Calculated properties

Mo2Ag2CuAl3 in P4mm / PBEsol / mean density of states in a window of roughly ±0.2 eV centred on EF: 0.517 states/eV per atom / isotropic shear modulus μ (Hill approximation): 60.97 GPa / polycrystalline Young's modulus (Hill): 161.7 GPa / C11: 205.3 GPa / C12: 162.2 GPa / C13: 109.0 GPa
Si2CGe in C2/m / LDA (VWN) (remark: doubtful: a label or description may not fit the structure that was computed) / mean density of states in a window of roughly ±0.2 eV centred on EF: 0.269 states/eV per atom
rhombohedral Hf3 In2 in R-3m, #166, at 2 GPa / PBEsol / mean density of states in a window of roughly ±0.2 eV centred on EF: 0.954 states/eV per atom
ScSi2 in Cmcm / HSE06 / mean density of states in a window of roughly ±0.2 eV centred on EF: 0.296 states/eV per atom
orthorhombic Cu3 In1 S6 in Cmmm, #65 / MS-B86bl / mean density of states in a window of roughly ±0.2 eV centred on EF: 0.674 states/eV per atom
IrSn2 in Fm-3m / MS1 / mean density of states in a window of roughly ±0.2 eV centred on EF: 0.411 states/eV per atom / average electron speed at the Fermi level: 7.905 10⁵ m/s
tetragonal Ca2 O4 W1 in I4/mmm, #139 / WC / mean density of states in a window of roughly ±0.2 eV centred on EF: 0.353 states/eV per atom
In2NP in P4/nmm, at 2 GPa / LAK / mean density of states in a window of roughly ±0.2 eV centred on EF: 0.069 states/eV per atom
BaAuGa2 in Cmcm / r2SCAN+SOC / mean density of states in a window of roughly ±0.2 eV centred on EF: 0.388 states/eV per atom
rhombohedral Ge1 Si7 in R-3m, #166, +1.6% (0001) biaxial strain / GFN1-xTB (tight binding) / mean density of states in a window of roughly ±0.2 eV centred on EF: 0.711 states/eV per atom / strain energy per atom: 6.893 meV per atom / ⟨σ∥⟩ (tension positive): 2.869 GPa
tetragonal Ag6 Al1 In1 in P4/mmm, #123 / GAM / mean density of states in a window of roughly ±0.2 eV centred on EF: 0.269 states/eV per atom
rhombohedral In1 Nb3 Ru4 in R-3m, #166, -0.75% (0001) biaxial strain / PBEsol / mean density of states in a window of roughly ±0.2 eV centred on EF: 0.991 states/eV per atom / strain energy per atom: 1.913 meV per atom / ⟨σ∥⟩ (tension positive): -2.803 GPa